inward F transport at the ε-TaN(10-11) surface terminated by N, initial state: most stable surface site, final state: most stable subsurface site down to 2.15 Å, moving atom: the most weakly adsorbed of 4 F per cell (4.8 nm⁻²), others remain adsorbed / BEEF-vdW on rescaled rev-vdW-DF2 geometries (remark: not checked against measurements; the saddle leads to a state with a displaced host atom) / ZPE-uncorrected overall barrier 4.30 eV
near-surface diffusion of H away from the bulk in Si/Ti-terminated TiSi(210), axes b < c < a, 1.0 H atoms/nm², from its most stable site up to 2.15 Å deep to that on the surface / RPBE on rescaled rev-vdW-DF2 geometries (remark: not checked against measurements) / ZPE-uncorrected overall barrier 0.38 eV
a-Al2O3 with 7.2 OH/nm², etch step *Al + *OH + HI(g) → *Al-I + H2O(g) (HI turning OH into H2O), A = 1.11 nm² per surface cell / ωB97M-V//r²SCAN+rVV10 (remark: not checked against measurements; a better way to the gas may need less; a higher saddle may lie on the way; a lower path may exist; one patch of a glass that a learned potential made; other bonds change too; the saddle covers only a later part of the step; the surface is metastable, as it has a lower form) / Ea,overall (largest rise from any state to a later one, incl. desorption) 0.60 eV
amorphous HfO2 with 6.7 OH per nm², reaction O-H* + Ta(NMe2)5 → O-Ta(NMe2)4* + HNMe2 (first ligand exchange), 1.19 nm² cell / ωB97M-V//r²SCAN+rVV10 (remark: r2SCAN+rVV10 missed its lab check on barriers; a barrierless path may exist; one patch of a glass that a learned potential made; the path ends above the lowest product, and the step's own rise may be far lower) / Ea,overall incl. desorption (largest energy increase from any state to a later one) 0.40 eV
uncovered (010) surface of beta-phase Ga2O3, etch step *OH + *OH → *O + H2O(g) (H2O forming from OH and a neighbouring OH; once the site has reacted with 2 HCl), 1.37 nm² slab model / rev-vdW-DF2//r²SCAN+rVV10 (remark: not checked against measurements; a higher saddle may lie on the way; includes a rearrangement after desorption; the initial surface may have a lower form; the saddle covers only a later part of the step; the surface is metastable, as it has a lower form) / effective activation energy Ea,eff (largest rise from any state to any subsequent state, desorption included) 2.25 eV
inward diffusion of F at the Al/Co-terminated CoAl(110) surface, the most weakly bound atom of an adsorbed layer of 4.4 F atoms/nm² (3 per cell), with the others left on the surface, from its most stable site on the surface to that up to 2.15 Å deep / r²SCAN+rVV10 on rescaled rev-vdW-DF2 geometries (remark: not checked against measurements; the slab may have a lower magnetic state) / ZPE-uncorrected overall barrier 4.92 eV
ZnF2(110) with one added ZnF2 unit, ligand transfer F* + BCl3 → Cl* + BFCl2, which hands Cl to the added Zn atom (originally bonded to 5 F), A = 1.65 nm² per surface cell / HSE06-D3(BJ)//r²SCAN+rVV10 (remark: r2SCAN+rVV10 missed its lab check on barriers; the product has a lower form) / Ea,overall (largest rise from any state to a later one, incl. desorption) 0.74 eV
inward diffusion of F at the stepped Mo(321) surface, the most weakly bound atom of an adsorbed layer of 10.8 F atoms/nm² (6 per cell), with the others left on the surface, from its most stable site on the surface to that up to 2.15 Å deep / RPBE on rescaled rev-vdW-DF2 geometries (remark: not checked against measurements; a lower route may have been missed) / ZPE-uncorrected overall barrier 5.06 eV
α-cristobalite SiO2(101) with 4.9 single silanols per nm², reaction O-MoCl4* + MeOH → O-MoCl3(OMe)* + HCl (co-reactant's ligand exchange; following O-H* + MoCl5 → O-MoCl4* + HCl; the grafted Mo is bonded to one O of the surface), 1.63 nm² cell / RPBE//r²SCAN+rVV10 (remark: r2SCAN+rVV10 missed its lab check on barriers; the path ends above the lowest product, and the step's own rise may be far lower; the saddle may be that of another motion) / Ea,overall incl. desorption (largest energy increase from any state to a later one) 0.67 eV
bare IrO2(110) surface, etch step *OH + *OH → *O + H2O(g) (H2O forming from OH and a neighbouring OH; once the site has reacted with 2 HBr), A = 1.20 nm² per surface cell / RPBE//r²SCAN+rVV10 (remark: not checked against measurements; a better way to the gas may need less; a structure isn't fully relaxed; its electronic state is in doubt; the initial surface may have a lower form) / Ea,overall (largest rise from any state to a later one, incl. desorption) 2.54 eV
outward hopping of atomic F at the Ru(10-10) facet, 1.4 F nm⁻², initial state: lowest-energy site 2.15–4.3 Å deep, final state: lowest-energy site ≤ 2.15 Å deep / BEEF-vdW on rescaled rev-vdW-DF2 geometries (remark: not checked against measurements) / ZPE-uncorrected overall barrier 0.85 eV
bare bixbyite Y2O3(111), etch step *OH + *OH → *O + H2O(g) (H2O forming from OH and a neighbouring OH; once the site has reacted with 2 HBr), 1.94 nm² cell / r²SCAN+rVV10 (remark: not checked against measurements; a better way to the gas may need less; the initial surface may have a lower form; the saddle may be that of another motion) / effective activation energy Ea,eff (largest rise from any state to any subsequent state, desorption included) 3.55 eV